First-principles data

hydroxylated (101) surface of α-cristobalite SiO2, 4.9 OH nm⁻², all single silanols, reaction O-H* + Si(nPr)Cl3 → O-SiCl3* + C3H8 (first ligand exchange), 1.63 nm² surface cell by RPBE//r2SCAN+rVV10 (remark: r2SCAN+rVV10 missed its lab check on barriers) => barrier height referenced to the adsorbed state 2.25 eV, transition-state energy relative to the separated reactants 2.60 eV, reverse activation barrier measured from the adsorbed final state 3.18 eV, overall reaction barrier, maximum energy rise from any state to a subsequent state, including product desorption 2.60 eV
Cl/Si(001)-(2×1) with ε∥ = +3.0%, reaction SiCl2(g) + Cl* → SiCl3* (insertion in a surface bond) at a surface Si atom, 2.51 nm² surface cell by ωB97M-V//r2SCAN+rVV10 (remark: not checked against measurements) => barrier height referenced to the adsorbed state 0.46 eV, transition-state energy relative to the separated reactants 0.15 eV, reverse activation barrier Ea(rev) 1.82 eV, overall reaction barrier, maximum energy rise from any state to a subsequent state 0.46 eV